First-principles data

Tl2O, 2D form by DFT-PBEsol (remark: without LO-TO splitting) → highest Γ-point phonon frequency 398 cm^-1
MgLu3Rh3Cu2 [Amm2] by DFT-r2SCAN → electronic DOS in a window of about ±0.2 eV centered on the Fermi energy 0.396 states/eV per atom
BiInO3 [Pna21] by DFT-r2SCAN → calculated smallest direct gap 3.531 eV
NbPtCu4 [F-43m], +2.4% biaxial strain in the (001) plane by SG4 → mean atomic volume 13.0 Å³/atom